compound  symmetry  case  functional  remark  result  observed
BaKO6Ta2  Fm-3m  -  PBEsol  -  ν_VRH 0.260; polycrystalline longitudinal elastic wave velocity vl 6.646 km s⁻¹; polycrystalline transverse sound velocity 3.785 km s⁻¹; Debye temperature ΘD from the average sound velocity 531.1 K  -
C7H6N4Se  P-1  -  LDA  doubtful  hole conductivity effective mass (directional harmonic mean) 2.302 m0  -
AsLa2N  P4/mmm  -  r²SCAN  -  bulk modulus B 87 GPa  -
rhombohedral Sb2Te3  -  +1.12% shear strain between [1-100] and [0001]  rev-vdW-DF2  -  strain energy 0.370 meV per atom; σ_shear 0.319 GPa  -
Ga3InP2Sb2  I-4m2  -  r²SCAN  -  ΔHf -0.25 eV/atom  -
rocksalt AlN  -  +1.5% uniaxial strain along [001]  TASK  -  electron effective mass 0.33 m0  -
GeLa4O10Zr  Amm2  -  MACE-MPA-0 (machine-learned potential)  without LO-TO splitting  ω_max(Γ) 654 cm-1  -
HfMoS3Te  P3m1  -  r2SCAN+rVV10  -  ΔHf -0.96 eV/atom  -
NiPd3  Cmmm  -  HSE06  -  polycrystalline longitudinal elastic wave velocity vl 4.860 km s⁻¹; polycrystalline transverse sound velocity 2.509 km s⁻¹; Debye temperature ΘD from the average sound velocity 344.1 K  -
MoO5Sb  C2/c  at 4 GPa  PBEsol  -  average DOS within approximately ±0.4 eV of the Fermi level 0.154 states/eV per atom  -
pyrite-type O2Si  -  -  HSE06  -  theoretical band-gap energy 6.64 eV  O2Si (amorphous): band gap 9.3 eV (photoconductivity)
BaCuScSeTe2  Cmc2_1  -  PET-OMat-S (machine-learned potential)  -  ΔHf -1.25 eV/atom  -
C6Cu3FeN6  P-31m  -1.5% biaxial strain in the (11-20) plane  r²SCAN  -  volume 16.2 A^3/atom  -
Mg6Mo  Fm-3m  -  HSE06  -  volume 21.8 A^3/atom  -
Sc2NbSbO8  Cmmm  on the lattice of Sc2BiSbO8  PBEsol  -  hole conductivity effective mass (directional harmonic mean) 1.958 m0; GH 86.72 GPa; VRH Young's modulus 218.9 GPa; ν_VRH 0.262; polycrystalline longitudinal elastic wave velocity vl 7.466 km s⁻¹  -
HgMgSe4Zn2  Ama2  -  PET-OMAD-S (machine-learned potential)  -  polycrystalline transverse sound velocity 1.878 km s⁻¹; Debye temperature ΘD from the average sound velocity 215.4 K  -